Calculated properties

With r2SCAN+rVV10 on rev-vdW-DF2 geometries, we obtain for an ordered monolayer of the aminosilane C11H19NSi (O-H* + R-SiMe2(NMe2) → O-SiMe2R* + HNMe2, R = benzyl) on hydroxylated α-quartz SiO2(0001) (9.7 geminal silanols/nm²) (surface density 3.25 molecules per nm², 2 in each cell) (remark: this kind of calculation missed its lab check; such changes were mostly too negative) a Φ_coated − Φ_uncoated (step in E_vac at zero band bending) of -1.08 eV. With rev-vdW-DF2, we obtain for an ordered monolayer of the carboxylic acid C7HF5O2 (R-COOH → RCOO* + H*, R = pentafluorophenyl, H* on a surface anion) on clean (101) facet of anatase-phase TiO2 (surface density 2.07 molecules per nm², 2 in each cell) (remark: this kind of calculation missed its lab check; such changes were mostly too negative) a Φ_coated − Φ_uncoated (step in E_vac at zero band bending) of -0.58 eV. With optB88-vdW on rev-vdW-DF2 geometries, we obtain for an ordered monolayer of the alkyne C12H5F17 (R-C≡CH → RCC* + ½ H2, R = 1H,1H,2H,2H-perfluorodecyl) on unfunctionalized RuAl(110) (surface density 2.28 molecules per nm², 2 in each cell) (remark: this kind of calculation missed its lab check; r2SCAN+rVV10's magnetism here may be an artefact; such changes were mostly too negative; noisy by about 0.05 eV) a Φ_coated − Φ_uncoated of -0.02 eV. With rev-vdW-DF2, we obtain for an ordered monolayer of the phosphonic acid C6H2F5O3P (R-PO(OH)2 → RPO3H* + H*, R = pentafluorophenyl, H* on a surface anion) on unfunctionalized GaN(10-10) (surface density 3.04 molecules per nm², 1 in each cell) (remark: this kind of calculation missed its lab check; such changes were mostly too negative; protons moved, so the layer isn't quite the equation's product) a Φ_coated − Φ_uncoated (step in E_vac at zero band bending) of 1.95 eV. Calculations on an ordered monolayer of the carboxylic acid C12H24O3 (R-COOH → RCOO* + H*, R = 11-hydroxyundecyl, H* on a surface anion) on pristine (110) surface of rutile SnO2 (surface density 3.11 molecules per nm², 2 in each cell) with optB88-vdW on rev-vdW-DF2 geometries (remark: this kind of calculation missed its lab check; sensitive to the slab's thickness; such changes were mostly too negative) yield a Φ_coated − Φ_uncoated (step in E_vac at zero band bending) of -2.51 eV. Calculations on an ordered monolayer of the phosphonic acid C8H19O3P (R-PO(OH)2 → RPO3* + H2, R = octyl) on unmodified platinum (111) (surface density 5 molecules per nm², 1 in each cell) with rev-vdW-DF2 (remark: this kind of calculation missed its lab check; such changes were mostly too negative) yield a Φ_coated − Φ_uncoated of -1.78 eV. With BEEF-vdW on rev-vdW-DF2 geometries, we obtain for an ordered monolayer of the phosphonic acid C6H2F5O3P (R-PO(OH)2 → RPO3H* + H*, R = pentafluorophenyl, H* on a surface anion) on bare AlN(10-10) (4.32 molecules per nm², 2 per cell) (remark: this kind of calculation missed its lab check; such changes were mostly too negative; protons moved, so the layer isn't quite the equation's product; the molecules pull a cation off the surface, and may etch it) a Φ_coated − Φ_uncoated (step in E_vac at zero band bending) of 1.01 eV. Calculations on an ordered monolayer of the carboxylic acid C13H10O2 (R-COOH → RCOO* + ½ H2, R = biphenyl-4-yl) on unmodified silver (111) (surface density 4.63 molecules per nm², 2 in each cell) with rev-vdW-DF2 (remark: this kind of calculation missed its lab check; such changes were mostly too negative) yield a Φ_coated − Φ_uncoated of -0.87 eV. With rev-vdW-DF2, we obtain for an ordered monolayer of the amine C18H39N (R-NH2 → RNH2*, R = octadecyl) on unmodified tantalum (110) (surface density 5.21 molecules per nm², 2 in each cell) (remark: this kind of calculation missed its lab check; such changes were mostly too negative) a Φ_coated − Φ_uncoated of -3.04 eV. With optB88-vdW on rev-vdW-DF2 geometries, we obtain for an ordered monolayer of the carboxylic acid C13H10O2 (R-COOH → RCOO* + H*, R = biphenyl-4-yl, H* on a surface anion) on bare m-HfO2(001) surface (surface density 2.53 molecules per nm², 2 in each cell) (remark: this kind of calculation missed its lab check; such changes were mostly too negative; the surface may rebuild to a lower form; includes a rearrangement of the surface) a Φ_coated − Φ_uncoated (step in E_vac at zero band bending) of -1.88 eV. With r2SCAN+rVV10 on rev-vdW-DF2 geometries, we obtain for an ordered monolayer of the phosphonic acid C10H6F17O3P (R-PO(OH)2 → RPO3H* + ½ H2, R = 1H,1H,2H,2H-perfluorodecyl) on unmodified ruthenium (0001) (surface density 2.27 molecules per nm², 1 in each cell) (remark: this kind of calculation missed its lab check; such changes were mostly too negative) a Φ_coated − Φ_uncoated of -0.74 eV. With BEEF-vdW on rev-vdW-DF2 geometries, we obtain for an ordered monolayer of the phosphonic acid C18H39O3P (R-PO(OH)2 → RPO3* + H2, R = octadecyl) on unfunctionalized NiAl(110) (surface density 3.46 molecules per nm², 2 in each cell) (remark: this kind of calculation missed its lab check; such changes were mostly too negative; the molecules pull a cation off the surface, and may etch it) a Φ_coated − Φ_uncoated of -1.60 eV. Calculations on an ordered monolayer of the carboxylic acid C13H23F3O2 (R-COOH → RCOO* + ½ H2, R = 12,12,12-trifluorododecyl) on bare Ir(111) (4.49 molecules per nm², 2 per cell) with BEEF-vdW on rev-vdW-DF2 geometries (remark: this kind of calculation missed its lab check; such changes were mostly too negative) yield a Φ_coated − Φ_uncoated of 0.00 eV. Calculations on an ordered monolayer of the phosphonic acid C6H2F5O3P (R-PO(OH)2 → RPO3H* + H*, R = pentafluorophenyl, H* on a surface anion) on wurtzite ZnO, clean (10-10) surface (surface density 3.98 molecules per nm², 2 in each cell) with rev-vdW-DF2 (remark: this kind of calculation missed its lab check; such changes were mostly too negative; protons moved, so the layer isn't quite the equation's product) yield a Φ_coated − Φ_uncoated (step in E_vac at zero band bending) of 1.11 eV. With rev-vdW-DF2, we obtain for an ordered monolayer of the silanetriol C18H40O3Si (O-H* + R-Si(OH)3 → O-Si(OH)2R* + H2O, R = octadecyl) on hydroxylated monoclinic ZrO2(-111) surface carrying 4.5 bridging OH per nm² (surface density 4.51 molecules per nm², 2 in each cell) (remark: this kind of calculation missed its lab check; such changes were mostly too negative; the silanes aren't cross-linked; includes a rearrangement of the surface) a Φ_coated − Φ_uncoated (step in E_vac at zero band bending) of 0.72 eV. With BEEF-vdW on rev-vdW-DF2 geometries, we obtain for an ordered monolayer of the thiol C7H8S (R-SH → RS* + H*, R = benzyl, H* on a surface anion) on bare m-WO3(001) surface (surface density 3.69 molecules per nm², 2 in each cell) (remark: this kind of calculation missed its lab check; such changes were mostly too negative; protons moved, so the layer isn't quite the equation's product) a Φ_coated − Φ_uncoated (step in E_vac at zero band bending) of -1.98 eV.